First-principles data

Crystal	Case	Theory	Remark	Stable charge across the gap of amorphous In3GaZn2O8 [e]
Sn_In defect near the interface between amorphous HfO₂ and the amorphous In₃GaZn₂O₈ beneath it	6.3 Å deep in the a-In₃GaZn₂O₈ layer measured from interface 2, bonded to 5 O	HISS	one site in one model; shallow levels aren't counted	1